Simulation summary

crystal; space group; system; functional; remark; isotropic ¹⁷O hyperfine coupling a [MHz]; axial ¹⁷O hyperfine coupling b (A∥ = a + 2b) [MHz]
ordered Hf0.5Zr0.5O2; Pc, monoclinic; defect pair of fluorine replacing oxygen and titanium replacing hafnium, polar orthorhombic phase, Hf and Zr in alternate (001) planes, charge 0, spin 1/2, on the O site with 2 Hf and 1 Zr at a mean 2.11 Å, about C1 symmetry, nucleus: O with 1 Ti at 2.10 Å, 2 Zr at 2.12 to 2.25 Å and 1 Hf at 2.21 Å, 2.1 Å from the atom with the most spin; r2SCAN on HSE06 geometries; in a test radical the isotropic part was over 25% off the all-electron value; 0.35; -2.21